Simulation summary

At the r2SCAN level, tetragonal CdHfF6 (P4/mmm) (P4/mmm order with 33% unlike pairs) shows a volume of 19 Å³ per atom.